compound, symmetry, theory, result
Cs3Ba2NpSe6, "C2/m, monoclinic", r2SCAN+rVV10, Np 5f-band center vs. VBM (occupied states) -0.91 eV; Se 4p orbital occupancy per atom 5.0; Se 4p-band center vs. VBM (occupied states) -1.25 eV
SrGdAgTe3, Cmcm, r2SCAN+rVV10, Te 5s-band center vs. VBM (occupied states) -10.83 eV; Te 5p orbital occupancy per atom 4.9; Te 5p-band center vs. VBM (occupied states) -2.27 eV
BaSbTe3, P212121, r2SCAN+rVV10, Te 5s-band center vs. VBM (occupied states) -10.69 eV; Te 5p orbital occupancy per atom 4.6; Te 5p-band center vs. VBM (occupied states) -2.14 eV
AgPbZnCl5, "C2/c, monoclinic", r2SCAN+rVV10, Zn 3d-band center vs. VBM (occupied states) -5.62 eV; Cl 3p orbital occupancy per atom 5.6; Cl 3p-band center vs. VBM (occupied states) -2.19 eV
BaCeCuTeSe2, Cmcm, r2SCAN+rVV10, Se 4p-band center vs. VBM (occupied states) -3.01 eV
CsLuZnTeSe2, "Cmcm, orthorhombic", r2SCAN+rVV10, Se 4p-band center vs. VBM (occupied states) -2.08 eV
CsPmCdSe3, Cmcm, r2SCAN+rVV10, Se 4p-band center vs. VBM (occupied states) -1.52 eV
CdGa2I2Br2, "C2/m, monoclinic", r2SCAN+rVV10, I 5p-band center vs. VBM (occupied states) -1.81 eV; Br 4p orbital occupancy per atom 5.4; Br 4p-band center vs. VBM (occupied states) -2.60 eV
RbSn2BrCl4, I4/mcm, r2SCAN+rVV10, Br 4p-band center vs. VBM (occupied states) -2.28 eV; Cl 3p orbital occupancy per atom 5.5; Cl 3p-band center vs. VBM (occupied states) -2.02 eV
Na2ZnGeBr6, "R3, rhombohedral", r2SCAN+rVV10, Br 4p-band center vs. VBM (occupied states) -2.03 eV
KCaBiBr6, "P-31c, trigonal", r2SCAN+rVV10, Br 4p-band center vs. VBM (occupied states) -1.19 eV
Tl4Br3Cl, P2/c, r2SCAN+rVV10, Cl 3p-band center vs. VBM (occupied states) -2.42 eV